Calculated properties

PBEsol run on LaNiSiN (P4/nmm, no. 129) (remark: without LO-TO splitting) finished: highest Γ-point phonon frequency = 742 1/cm
PBEsol run on Ti2VSi2 (P4/mbm, no. 127), [110] axis strained uniaxially by -0.5% (remark: without LO-TO splitting) finished: highest Γ-point phonon frequency = 490 1/cm
HSE06 run on Sr2AuZn (R3m) (remark: without LO-TO splitting) finished: highest Γ-point phonon frequency = 155 1/cm
rev-vdW-DF2 run on Sn3Ge2C (I-4m2, no. 119) (remark: without LO-TO splitting) finished: highest Γ-point phonon frequency = 424 1/cm
r2SCAN run on Ca2Pb3O8 (C2/m, no. 12), pressurized to 15 GPa (remark: without LO-TO splitting) finished: highest Γ-point phonon frequency = 629 1/cm
r2SCAN run on Sc2Au2CuAg (I4/mmm, no. 139) (remark: without LO-TO splitting) finished: highest Γ-point phonon frequency = 246 1/cm
PBEsol run on KLi2Sb (Fm-3m, no. 225) (remark: without LO-TO splitting) finished: highest Γ-point phonon frequency = 248 1/cm
EAM (force field) run on Pt2Cu3 (R-3m, no. 166) (remark: without LO-TO splitting) finished: highest Γ-point phonon frequency = 253 1/cm
HSE06 run on chalcopyrite zinc tin arsenide, biaxially strained by +1% in the (001) plane, cell otherwise fixed (remark: without LO-TO splitting) finished: highest Γ-point phonon frequency = 229 1/cm
PBEsol run on Ti6SiSn2 (P-62m) (remark: without LO-TO splitting) finished: highest Γ-point phonon frequency = 468 1/cm
r2SCAN run on Tl3In2Cl2Br3 (Cm) (remark: without LO-TO splitting) finished: highest Γ-point phonon frequency = 124 1/cm
HSE06 run on Rh2MnAl (P4/mmm, no. 123) (remark: without LO-TO splitting) finished: highest Γ-point phonon frequency = 295 1/cm